| Crystal | Symmetry | System | Theory | Result |
|---|---|---|---|---|
| trigonal HfZrSn2S6Se2 | #156 | superlattice, 1/1 stacking | PBE+D3(BJ) | mean electron mass 0.56 m_e |
| ZrSeTe | - | sheet, 2L, parallel orientation, Se eclipsing Se | DFT (PBEsol) | calculated band gap 0.0 eV |
| orthorhombic CdZnSeS | #25 | superlattice, 1/1 stacking | revPBE | volume 25 Å³/atom |
| NbWSe4 | P-6m2 | - | PBE+D3(BJ) | lattice constant a 3.348 Å; lattice constant c 12.65 Å; density 8.011 g/cm³; mean distance to the nearest neighbour 2.564 Å; mean distance from Se to its 3 nearest neighbours 2.564 Å |
| monoclinic intermetallic CoPtAl2 | #4 | - | DFT (PBEsol) | energy of formation -0.7 eV/atom |
| tetragonal Y2TaNbO8 (yttrium tantalum niobium oxide) | #115 | superlattice, 2/2 stacking | SevenNet-0 (machine-learned potential) | energy of formation -3.1 eV/atom |
| tetragonal CoNiSi4 (cobalt nickel silicide) | #129 | superlattice, 2/2 stacking | DFT (PBE) | density of states within about 0.4 eV of the Fermi level 0.213 states/eV per atom |
| K4BrClI2 | Cm | 1 + 1 superlattice | PET-OMAD-S+D3(BJ) (machine-learned potential) | shear modulus (Hill average) 7.87 GPa; Young's modulus (Hill average) 20.42 GPa; highest zone-centre vibration of the computed cell 151.2 cm⁻¹ |